We ran PBEsol on LiGaGe in F-43m, cubic and found that its density of states within about 0.2 eV of the Fermi level is 0.031 states/eV per atom, its shear modulus (Hill average) is 44.86 GPa, its Young's modulus (Hill average) is 105.9 GPa, its elastic constant C11 is 107.1 GPa, its elastic constant C12 is 29.20 GPa and its elastic constant C44 is 49.29 GPa.
When TiMoN2 in P-6m2, hexagonal is calculated with PBEsol, the volume is 10 Å³/atom.